When Si segregated at the Σ5 (210)[001] symmetric tilt grain boundary in bcc W (most favorable segregation site, 1 solute per 0.90 nm²) is calculated with r2SCAN, the nearest W neighbor distance of the Si solute is 2.49 Å, the Bader charge of the Si solute is -0.63 e and the V<sub>Vor</sub>(Si solute) is 13.2 Å³.